Calculated properties

- isolated Zr atom on suspended graphene with a 555-777 reconstructed double vacancy, at its adsorption site: r²SCAN+rVV10 atoms-in-molecules (AIM) charge on Zr 1.42 e, local magnetic moment on the Zr atom from Hirshfeld partitioning 1.25 Bohr magnetons, net spin moment 2 Bohr magnetons, shortest Zr–C distance d_min 2.32 Å
- RuAl (space group Pm-3m), Zr migration by the vacancy mechanism, on Al's site, paired with a vacancy of Al: r2SCAN (remark: a structure wasn't relaxed in its final electronic state) Bader charge on Zr at the saddle point 1.58 e, transition-state zirconium magnetic moment 0 Bohr magnetons, relaxation volume ΔV_rel at the transition state 9.7 Å3, minimum Zr-Ru distance at the transition state 2.65 Å, minimum Zr-Al distance at the transition state 3.00 Å
- bare monoclinic HfO2(-111), Zr atom (bonded to 3 N and 5 C, and to 2 O of the surface) of intact adsorbed ZrCp(NMe2)3, coverage 0.76 per nm²: r²SCAN on r²SCAN+rVV10 geometries Bader atomic charge q(Zr) in the electronic ground state 2.39 e, q_Bader(Zr) with the core hole (hole charge included) 2.27 e, adsorbate's uptake of Bader electrons in response to core ionisation (overstates the charge transfer) 0.28
- RhAl (space group Pm-3m, #221), vacancy-assisted Zr migration, substitutional on the Rh site, paired with V_Rh: r2SCAN Bader charge on Zr at the saddle point 0.95 e, transition-state zirconium magnetic moment 0.41 Bohr magnetons, relaxation volume ΔV_rel at the transition state 14.7 Å3, minimum Zr-Al distance at the transition state 2.71 Å, minimum Zr-Rh distance at the transition state 2.89 Å
- Nb2N (space group P-31m), Zr migration by the vacancy mechanism, on Nb's site, paired with a vacancy of Nb: r2SCAN Bader charge on Zr at the saddle point 1.46 e, transition-state zirconium magnetic moment 0 Bohr magnetons, relaxation volume ΔV_rel at the transition state 2.1 Å3, minimum Zr-N distance at the transition state 2.18 Å
- additional zirconium atom in the amorphous TaB2 matrix, seeded in the largest open-volume sites and relaxed, site-averaged: r2SCAN (remark: a learned potential made the glass) Bader charge of Zr at rest 1.51 e, atomic volume of Zr at its relaxed site from Bader analysis 11.9 Å3, magnetic moment of Zr at rest 0 Bohr magnetons, shortest Zr–X distance (X = any atom), relaxed geometry 2.31 Å
- bixbyite Sc2O3, Mg–Zr defect pair (Mg_Sc–Zr_Sc), charge 0, on the Sc site with 6 O at 2.12 Å and the Sc site with 6 O at 2.08 to 2.16 Å, atom: Zr with 6 O at 2.05 to 2.15 Å, part of the defect: r2SCAN ground-state q_Bader(Zr) 2.60 e